Computed values

β-Si3N4(10-10) with 4.5 NH2 and 4.5 NH per nm², etch step (*N)2Si(OH)2 + H2O(g) → (*N)Si(OH)3 + *NH (H2O breaking the Si-N back bond, with a neighbouring group of the surface as the proton's relay; once the site has reacted with 1 H2O), 1.32 nm² cell | HSE06-D3(BJ)//r²SCAN+rVV10 with a CCSD(T) cluster correction (remark: r2SCAN+rVV10 missed its lab check on barriers) | activation energy E_a with respect to the adsorbed reactant state: 2.06 eV | transition-state energy minus the sum of the isolated reactant energies: 1.47 eV | reverse barrier: 1.67 eV
amorphous SiO2 with 4.1 F per nm², etch step (*O)2SiF2 + CF4(g) → (*O)SiF3 + *OCF3 (CF4 breaking the Si-O back bond; once the site has reacted with 1 HF), at the Si that starts bonded to F at 1.56, F at 1.57, O at 1.60 and O at 1.60 Å, whose 1.60 Å bond breaks, 1.45 nm² cell | RPBE//r²SCAN+rVV10 (remark: r2SCAN+rVV10 missed its lab check on barriers; one patch of a glass that a learned potential made; one site of one small amorphous model; the surface is metastable, as it has a lower form) | activation energy E_a with respect to the adsorbed reactant state: 3.51 eV | transition-state energy minus the sum of the isolated reactant energies: 3.73 eV | reverse barrier: 3.23 eV | overall activation energy (maximum energy increase from any state to any subsequent state): 3.73 eV